Computed values

- low-density a-InGaZnO₄ (ρ = 5.24 g/cm³), O atom (bonded to 1 In, 1 Ga and 1 Zn; 3.03 Å from the defect) at an O vacancy holding two H (charge +2; as one H on metal and a hydroxyl; the missing O was bonded to 2 Ga and 1 Zn; nearest metals Ga at 1.9 Å, Ga at 1.9 Å, Zn at 2.6 Å, In at 3.6 Å and Ga at 3.8 Å): HSE06 on r2SCAN geometries (remark: such values missed their lab check; a learned potential made the glass) C_Q(¹⁷O) 5.70 MHz
- the reaction Al(Me-amd)Cl2* → Al(Me-amd)Cl* + Cl* on Al-terminated RuAl(100), Me-amd: N,N'-dimethylacetamidinate: RPBE//rev-vdW-DF2 energy barrier for the surface reaction from the adsorbed initial state 0.44 eV, E_TS − E(gas-phase reactant) -0.41 eV
- vacant O site near the interface of amorphous Al₂O₃ on bixbyite-phase In₂O₃(001), 0.1 Å into the bixbyite In2O3 from interface 2, total charge 0, reaction: the O vacancy + H2 → 2 H on its cations: r2SCAN meta-GGA (remark: one path at one site in one model; may include a change elsewhere in the stack; more than one step, with one saddle converged; only H's modes are counted; not checked against measurements) zero-point energy contribution to the forward reaction barrier for hydrogen (¹H) -0.145 eV, ZPE(TS) − ZPE(initial state), D isotope -0.102 eV, ZPVE correction to the reverse reaction barrier with H -0.076 eV, change in reverse barrier height due to zero-point energy, D case -0.054 eV, reaction ZPE change, products minus reactants, with ¹H -0.069 eV, ZPE correction to the reaction energy (D) -0.049 eV
- adsorbed F atom on GaN(101̄0) with every outermost Ga capped by one NH₂ and every outermost N by one H, at an adsorbate coverage of 1.01 per square nanometre: ωB97M-V//r2SCAN+rVV10 (remark: not checked against measurements; at best metastable, as a reacted form is lower in r2SCAN+rVV10) adsorption energy (negative if bound) -1.95 eV, adsorption energy E_ads, with ½ E(F₂) as the adsorbate reference -1.13 eV
- clean CoSi₂(111) terminated by a Si-Co-Si trilayer, MoO2Cl2 adsorbed, 1.10 nm² supercell: transition-state theory on r2SCAN+rVV10 (remark: not checked against measurements; the adsorbed molecule has a nearly broken bond) E_a(molecular desorption, 250 °C) in the Arrhenius rate law 3.32 eV, log10 of the prefactor of molecular desorption in s⁻¹ at 250 °C 18.9, log10[k_des,mol (s⁻¹)] at 150 °C -20.7, log10[k_des,mol (s⁻¹)] at 250 °C -13.1, log10[k_des,mol (s⁻¹)] at 350 °C -8.0, log10[k_des,mol (s⁻¹)] at 450 °C -4.3
- interstitial O near the interface of amorphous HfO2 on amorphous InGaZn4O7, 3.3 Å into the amorphous InGaZn4O7 from interface 1, bonded to 1 O + 2 Zn at charge 0, bonded to 1 Hf + 3 Zn at charge -2: HSE06 hybrid DFT (remark: one site in one model; the defect moves or rebonds away from this site; its depth differs with its charge) net spin polarization N↑ − N↓ in charge state -2 0.00 Bohr magnetons, shortest bond length of the O atom, to Zn, charge state -2 1.886 Å, Q(O) from IAO analysis, charge state -2 -1.28 e
- TiAl3-type TaPd₃: r2SCAN meta-GGA (remark: not checked against measurements) electron-phonon coupling constant λ 0.182, transport electron-phonon coupling constant λ_tr along a 0.187, transport electron-phonon coupling constant λ_tr along c 0.183, ω_ln (log-averaged phonon frequency) 15.3 meV
- reaction in water in which H₂SO₅ oxidizes the Si–H bond of SiH(SiH₃)₂–H (a molecular model of silicon), 3 more explicit waters, c(etchant) = 1 mol/L, etchant preassembled, oxidation in one step: ωB97M-V/SMD//B3LYP-D4 (remark: this method missed its lab check) ΔE_elec of the reactant complex vs. separated reactants -20.9 kJ/mol, ΔE_elec of the product complex vs. separated reactants -456.9 kJ/mol
- Ru(0001) with one hcp-bound O atom per four top-layer Ru atoms (2×2 periodicity), surface Ru atom (bonded to H and 9 Ru; 1.2 Å below the adsorbate-free surface's top heavy atom; one of 3 alike) beside intact adsorbed AlEt3, surface concentration Γ = 0.99 nm⁻²: PBEsol ΔSCF on r2SCAN+rVV10 geometries (remark: its lab check passed, but had no case like this) Ru 3d5/2 binding energy (referenced to the Fermi level, calibrated to one measured line) 279.63 eV, ΔBE(Ru 3d5/2) vs. the substrate peak -0.36 eV
- bond scission in SiH₃Cl* yielding SiH₂Cl* + H* on Si-terminated TiSi(210) (axes chosen so that b < c < a): rev-vdW-DF2 (remark: not checked against measurements) reaction energy at infinite separation of the adsorbed species 0.00 eV
- reaction 4 MoOCl3(g) + 4 CO(g) → Mo(s) + 3 MoCl4(g) + 4 CO2(g): CCSD(T) with measured sublimation enthalpies reaction enthalpy at 298 K -2.39 eV
- hafnium monosilicide (HfSi) (Pnma), Hf vacancy (V_{Hf}): RPBE + dilute-defect thermodynamics (remark: the same calculation in r2SCAN missed its lab check on diffusion in compounds) apparent activation energy of defect formation at 300 °C in the perfectly stoichiometric compound 2.00 eV, apparent defect formation energy at 300 °C, 0.2 at.% excess Hf 4.00 eV, apparent defect formation energy at 300 °C, 0.2 at.% excess Si 0.56 eV